Calculated properties

gaseous TiOI, name: iodooxotitanium; binary-encounter-Bethe (BEB) theory on Hartree-Fock orbitals with an ωB97M-V threshold (remark: not checked against measurements; its ionization threshold is unsure; Hartree-Fock's electronic state may differ from DFT's); total electron-impact ionization cross section at 10 eV: 0.185 Å²; total electron-impact ionization cross section at 12 eV: 1.17 Å²; total electron-impact ionization cross section at 15 eV: 3.04 Å²; total electron-impact ionization cross section at 20 eV: 5.58 Å²; total electron-impact ionization cross section at 30 eV: 8.37 Å²; total electron-impact ionization cross section at 50 eV: 10.1 Å²
gaseous RuCl2(CO)4, name: tetracarbonyldichlororuthenium; ωB97M-V//ωB97X-D3(BJ); Cl 3p contribution to the hole orbital after ionisation without geometry relaxation: 62 %; Ru 4d contribution to the hole orbital after ionisation without geometry relaxation: 33 %; r_rms of the orbital vacated on vertical ionisation: 2.0 Å
clean GaN(10-10) slab, Cl atom (bonded to Ga of the surface) of reacted SiH2Cl2 (split into ClH2Si (on Ga and N) and Cl (on Ga)), coverage 1.01 × 10¹⁴ cm⁻²; HSE06 ΔSCF on r2SCAN+rVV10 geometries (remark: its lab check passed, but had no case like this; other products may be lower); BE(Cl 2p3/2) relative to E_vac of the surface prior to adsorption (single-line experimental calibration): 203.69 eV
Si in place of one Ir atom 2.3 Å below the Al/Ir-terminated IrAl(110) surface; rev-vdW-DF2 (remark: this method missed its lab check on pure metals; metastable, as a structure with a displaced host atom lies lower); substitution energy of Si for Ir relative to bulk Si and bulk Ir: 1.94 eV; impurity segregation energy, E(this site) − E(same site type 4.4 Å deep): -1.02 eV
Ge (germanium) (Fd-3m), substitutional C on the Ge site at the 90° Shockley partial dislocation, Burgers vector 1/6⟨112⟩, line along ⟨110⟩, glide plane (111), core structure: glide set, with the double-period reconstruction, one defect per 16.1 Å of line; HSE06 on r2SCAN geometries (remark: the same calculation in r2SCAN missed its lab check in Si; an electronic state is unsure); dislocation binding energy of the defect with charge 0, positive if attractive: 0.83 eV
Ca2MgPt2 (Immm), (101) surface orientation, in-plane transport direction orthogonal to [11-1], no grain boundaries, purely diffuse surface scattering; r2SCAN + a Boltzmann size-effect model (remark: not checked against measurements; its bulk resistivity comes from a calculation that missed its lab check); 295 K resistivity of a 5 nm-thick film: 21.2 uOhm cm; 295 K resistivity of a 10 nm-thick film: 15.7 uOhm cm; 295 K resistivity of a 20 nm-thick film: 12.5 uOhm cm
the gas-phase protolysis Nb((CH3)3CN)(N(CH3)2)3 + HCOOH → Nb((CH3)3CN)(N(CH3)2)2(HCOO) + HN(CH3)2; ωB97X-D3(BJ); new Nb–O bond length in the first product: 2.16 Å; Mayer bond order of the first product's new niobium–oxygen bond: 0.81; Hirshfeld atomic charge of niobium in product 1: 0.80 e; H–N internuclear separation for the new bond in the second-listed product: 1.01 Å; H–N Mayer bond order in the second product (new bond): 0.98
diamond cubic Si (Fd-3m), Ta on Si's site; r2SCAN with HSE06 band edges; zero-phonon line (ZPL) for electron capture at q = +1: 0.79 eV; relaxation energy for electron capture in charge state +1: 0.39 eV; mean phonon energy Eph for capture of an electron by the +1 charge state: 18 meV; lower limit on the Huang–Rhys factor for electron capture by a center of charge +1: 21.5; classical barrier for nonradiative electron capture in the +1 charge state: 0.10 eV; luminescence band width at 300 K for capture of an electron by the defect with charge +1: 0.34 eV
amorphous Si3N4 with 4.3×10¹⁴ cm⁻² NH2 and 4.3×10¹⁴ cm⁻² NH, reaction N-H* + SiMe3(NHSiMe3) → N-SiMe3* + SiMe3(NH2) (SiMe3(NHSiMe3) = hexamethyldisilazane), 1.16 nm² surface unit cell, gas-phase pressure of 10 Pa; transition-state theory on r2SCAN+rVV10 (remark: this method missed its lab check on sticking probabilities; its edge-sharing tetrahedra may be unusually reactive; one patch of a glass that a learned potential made; the slab has a lower form); activation energy of the reaction from the adsorbed state, from the local Arrhenius slope at 250 °C: 1.65 eV; log₁₀ of the Arrhenius prefactor for the surface reaction starting from the adsorbed state, in s⁻¹, at 250 °C: 12.1; lg(k/s⁻¹) for the reaction starting from the adsorbed state, 250 °C: -3.8; log10 of the reverse rate constant in s⁻¹ at 250 °C: -5.5; log10 of the reactive sticking probability at 250 °C: -15.2
YNiAl3 (Pnma), r²SCAN meta-GGA geometry, axes labelled c, a, b from longest to shortest; r²SCAN; ballistic conductance per unit area across the (001) plane: 0.231 ×10¹⁵ S/m²; ballistic conductance per unit area across the (100) plane: 0.281 ×10¹⁵ S/m²; ballistic conductance per unit area across the (010) plane: 0.595 ×10¹⁵ S/m²; ballistic conductance per unit area across the (110) plane: 0.547 ×10¹⁵ S/m²; ballistic conductance per unit area across the (101) plane: 0.275 ×10¹⁵ S/m²; ballistic conductance per unit area across the (011) plane: 0.564 ×10¹⁵ S/m²
gaseous SOF3, name: trifluorooxosulfur; B2GP-PLYP-D3(BJ)//ωB97X-D3(BJ) (remark: not checked against measurements); first vertical ionization energy: 11.61 eV; IE_ad: 8.69 eV; EA (vertical): 2.68 eV; vertical detachment energy of the anion: 5.43 eV
Zr4Al3 (P6/mmm); r²SCAN; unit-cell parameter a: 5.443 Å; c: 5.382 Å; vs observed: a = 5.433, c = 5.39 Å (Z)
H + Nb system (two neutral atoms in free space), head-on impact, CM-frame energies, lowest electronic state obtained; scalar-relativistic r2SCAN (remark: not checked against measurements); closest-approach distance at 1000 eV: 0.1829 Å; closest-approach distance at 3000 eV: 0.0973 Å
aqueous-phase HF attack that cleaves the Ti–O bond of the Ti-silicate model cluster Ti(OH)3-OSi(OH)3, with 3 extra explicit water molecules and 1 M etchant, route where the new group first attaches to the metal; ωB97M-V/SMD//B3LYP-D4 (remark: this method missed its lab check; the metal has fewer neighbors than in many solids, so may react far more easily than its film; the metal may hold too few waters; ωB97M-V's barriers on metals are below measured ones; forms with a further bridge, which can be much lower, were left out); effective activation Gibbs energy at 25 °C (maximum rise above the lowest preceding minimum, reactants included): 35.8 kJ mol⁻¹; log10 of the reaction rate per bond in 1/s from the Eyring equation at 25 °C with 1 M etchant: 6.5
amorphous-phase In2O3, O atom (bonded to 3 In; 3.33 Å from the defect) at an O vacancy (charge +2; the missing O was bonded to 4 In; nearest metals In at 2.5 Å, In at 2.6 Å, In at 2.6 Å, In at 2.8 Å and In at 3.3 Å); r²SCAN (remark: such values missed their lab check; a learned potential made the glass); nuclear quadrupole coupling constant C_Q of ¹⁷O: 4.16 MHz; asymmetry ηQ of the quadrupole coupling tensor: 0.62
amorphous mixed oxide of indium, gallium and zinc in the atomic proportions 4:1:1, O atom (neighbours Zn at 2.00 Å (which has 4 O), In at 2.12 Å (4 O), In at 2.16 Å (5 O), In at 2.32 Å (5 O); 3.01 Å from the defect) at an O vacancy (charge +1; the missing O was bonded to 3 In and 1 Zn; nearest metals In at 2.2 Å, In at 2.3 Å, Zn at 2.6 Å, In at 2.6 Å and Ga at 3.3 Å); HSE06 on r2SCAN geometries (remark: a learned potential made the glass; it may ionize in a larger cell; this form is never the stable one in HSE06); Ns↑ − Ns↓ in the atom's PAW sphere: 0.014 electrons; spin-up minus spin-down p occupancy of the atom's PAW sphere: 0.050 electrons
gas-phase ion-pair formation e⁻ + AsHMe → AsH⁻ + CH3⁺ + e⁻; PBE0-D3(BJ)//ωB97X-D3(BJ) (remark: not checked against measurements); thermodynamic threshold energy at 0 K: 11.47 eV
Cu (copper) (Fm-3m), (111) cleavage with He occupying interstitial sites on the fracture plane, 4.52 He atoms/nm² (1 per 4 primitive surface cells), charge-neutral supercell, cleaved between atomic layers 2.06 Å apart; r²SCAN (remark: not checked against measurements; the guests' form in the crystal is probably only metastable); relaxed ΔW_sep per He atom (bulk-to-surface E_seg, negative if embrittling): -4.17 eV; relaxed (W_sep − W_sep,pure)/W_sep,pure: -96.2 %; relaxed work of separation W_sep (both surfaces combined): 0.121 J m-2
α-cristobalite SiO2(101) slab with single (Q3) silanols at a coverage of 4.9 nm⁻², O atom (in Cl3H2MoO2; bonded to H and Mo; donating an H bond to O; one of 2 alike) of the adsorbed product of the step O-MoOCl3* + H2O → O-MoCl3(OH)2* (earlier: MoOCl4 binds at O-H and loses Cl as HCl), coverage 0.61 × 10¹⁴ cm⁻²; PBEsol ΔSCF on r2SCAN+rVV10 geometries (remark: not checked against measurements; the product may have lower forms); O 1s BE shift (reference: O attached to Mo in MoOCl4 vapor): -1.28 eV
gaseous c-C4F8O, name: octafluorotetrahydrofuran; ωB97M-V//ωB97X-D3(BJ); energy change of the cation on relaxation from the neutral geometry: -0.88 eV
product complex for the gas-phase protonolysis reaction Ni(CH2CHCH2)2 + CH3OH → Ni(CH2CHCH2)(CH3O) + CH3CHCH2, 2S+1 = 1; ωB97X-D3(BJ); Ni-C bond length (bond that breaks during the reaction): 2.12 Å; Ni-C Mayer bond order (bond broken by the reaction): 0.90; H-O bond length (bond that breaks during the reaction): 2.48 Å; H-O Mayer bond order (bond broken by the reaction): 0.00; Ni-O bond distance (bond that forms during the reaction): 1.82 Å; MBO of the Ni–O bond that forms in the reaction: 0.73
a-InGaZnO4 (cooling rate 270 K/ps), H atom (neighbours In at 1.78 Å (which has 4 O), Zn at 1.80 Å (4 O); nearest O at 2.55 and 2.70 Å) at an O vacancy holding one H (charge +1; as H on metal; the missing O was bonded to 2 In, 1 Ga and 1 Zn; nearest metals In at 2.0 Å, Zn at 2.2 Å, In at 2.8 Å, Ga at 3.3 Å and Ga at 3.5 Å); HSE06 on r2SCAN geometries (remark: such values missed their lab check, which had only other elements; a learned potential made the glass; includes a lasting rearrangement of the glass); quadrupolar coupling C_Q(²H): 0.075 MHz; asymmetry ηQ of the quadrupole coupling tensor: 0.11
NO adsorbed on Si-terminated Mo5Si3(110); rev-vdW-DF2 (remark: this method missed its lab check on binding energies); Gibbs free energy change on adsorption (harmonic) at 200 °C and 10 Pa: -1.55 eV; Gibbs free energy change on adsorption (harmonic) at 300 °C and 10 Pa: -1.29 eV; Gibbs free energy change on adsorption (harmonic) at 400 °C and 10 Pa: -1.03 eV
a free-standing (101) film of 6 cation layers cut from tetragonal (P42/nmc) Hf0.5Zr0.5O2, indexed on a 3.6 × 3.6 × 5.2 Å cell, Hf and Zr in alternate planes, bare, doped with 1 Ge for Hf per 45 Å² cell, dopants in the second cation layer; one-shot HSE06 on r2SCAN+rVV10 orbitals and geometries (remark: the same calculation in r2SCAN+rVV10 missed its lab check); segregation energy from the film's middle (negative if favorable): -0.042 eV per Ge
wurtzite-type ZnO with Mg substituting 25% of the cations in c-axis-oriented columns, monodomain state, Zn36Mg12O48 cell at its equilibrium lattice parameters; r2SCAN+rVV10 (remark: not checked against measurements); stiffness tensor element c11: 209 GPa; stiffness tensor element c12: 126 GPa; stiffness tensor element c13: 112 GPa; stiffness tensor element c33: 205 GPa; stiffness tensor element c44: 41 GPa
Mo(110) with half a monolayer of O adsorbed at three-fold hollows in a (2×1) pattern, surface Mo atom (bonded to O and 10 Mo, and to F of the adsorbate; 1.1 Å below the adsorbate-free surface's top heavy atom) beside intact adsorbed BF3, coverage 0.89 × 10¹⁴ cm⁻²; RPBE ΔSCF on r2SCAN+rVV10 geometries (remark: its lab check passed, but had no case like this); Mo 3d5/2 BE (vs. EF, one-point calibration to experiment): 228.06 eV; Mo 3d5/2 CLS relative to the substrate component: 0.17 eV
Si-terminated bare CoSi2(111) surface (outermost trilayer Si-Co-Si), O atom (bonded to 2 Si of the surface) of reacted N2O (split into N2 (on Co) and O (on Si)), coverage 0.91 × 10¹⁴ cm⁻²; PBEsol ΔSCF on r2SCAN+rVV10 geometries (remark: not checked against measurements; other products may be lower); ΔBE(O 1s) vs. O bonded to N in N2O(g) (adsorbate-free surface work function Φ added): -6.10 eV
gas-phase dissociation ZnMe⁺ → Zn⁺ + CH3; ωB97M-V//ωB97X-D3(BJ) (remark: not checked against measurements); ΔE of dissociation at 0 K: 2.83 eV
decomposition of surface-bound CH2NC to surface-bound CHNC and hydrogen adatom on Rh(111); rev-vdW-DF2; d(C–H) at the transition state for the bond being cleaved: 1.54 Å; absolute value of the transition-state imaginary frequency, frozen slab: 790 cm⁻¹; Bader charge on the adsorbate in the transition state (net): -0.48 e; ZPE difference between transition state and initial state: -0.15 eV
Ca5Cu2Cd (I4/mcm), crystal structure from r2SCAN; HSE06 + Boltzmann transport with a constant relaxation time (remark: the same calculation in r2SCAN missed its lab check on Hall coefficients for a constant mean free path; a component's sign depends on the scattering that is assumed); ordinary Hall coefficient for B ∥ a and ωcτ ≪ 1 at 295 K (RH < 0 for electrons): -5.54 ×10⁻¹⁰ m³/C; ordinary Hall resistivity per unit field ρH/B at 295 K for weak B along c (negative for electron-like conduction): -2.87 ×10⁻¹⁰ m³/C; ordinary RH at 295 K (low-field limit, directional average, negative if electron-like): -4.65 ×10⁻¹⁰ m³/C
slab model of the monoclinic Hf0.5Zr0.5O2 (010) surface (P21/c, free-standing, 6 cation layers), ordered in alternate Hf and Zr planes, both in-plane lattice constants strained by -1.5%, zero adsorbate coverage; one-shot HSE06 on r2SCAN+rVV10 orbitals and geometries (remark: this method missed its lab check; the k-mesh can miss a band edge); bulk-based ionization potential (IP) of the surface with higher E_vac: 9.08 eV; bulk-referenced IP of the surface with the lower vacuum energy: 9.05 eV
Ca2Pd2Ga (C2/c), r2SCAN-optimized geometry with lattice parameters b < c < a; r²SCAN; product of bulk resistivity and electron mean free path ρ0λ (constant λ, conductivity averaged over directions): 35.3 ×10⁻¹⁶ Ω m²